V_O in amorphous Sn-Zn-O (Sn:Zn = 1:2 at. ratio), 24 potential electron traps sampled, Fermi level at the conduction band bottom | HISS (remark: a learned potential made the glass; not checked against measurements) | fraction of sites with stable charge state 0 62 % | fraction of sites with stable charge state +2 38 %